Simulation summary

MgZn2S3 (P3m1, No. 156), at 0.5 GPa / HSE12 / calculated smallest direct gap: 3.963 eV